Simulation summary

At the mBJ level, Sc2GaAlO6 (P-6m2) shows a mean electron effective mass of 0.70 m_e.

At the DFT (PBEsol) level, O6Pb2SnTi (No. 123) (remark: doubtful) shows a mean electron effective mass of 0.73 m_e.

According to rev-vdW-DF2, Pt2S6Sn (No. 162) (-1% biaxial strain in the (0001) plane) (remark: doubtful) has a mean electron effective mass of 0.85 m_e.

At the r2SCAN meta-GGA level, SbTiNbO6 (P-1) (+0.5% biaxial strain in the (001) plane) (remark: doubtful) shows a mean electron effective mass of 1.88 m_e.

According to PBE+D3(BJ), LiAsNF (R3m) has a mean electron effective mass of 0.63 m_e.

At the r2SCAN meta-GGA level, Cd2Mg3S8Zn3 (No. 35) shows a mean electron effective mass of 0.22 m_e.

According to PBE+D3(BJ), ZrSn4S8Se2 (P3m1) (+1.5% biaxial strain in the (0001) plane, other dimensions held) has a mean electron effective mass of 0.59 m_e.

At the SCAN level, HfSiO4 (Cmmm) (+3% shear strain between [010] and [100]) shows a mean electron effective mass of 0.56 m_e.